DFT results

According to DFT-r2SCAN, Bi on As's site at the As core of the perfect 60° dislocation in GaAs (F-43m) (Burgers vector 1/2⟨110⟩, line along ⟨110⟩, glide plane (111), core structure: glide set, with a 5/7 ring and a single period, one defect per 16.0 Å of line) has a distance from Bi to its nearest atom (in the bulk, charge 0) of 2.64 Å, a Löwdin charge of Bi (in the bulk, charge 0) of 0.20 e and a relaxation volume (in the bulk, charge 0) of 15.7 Å³.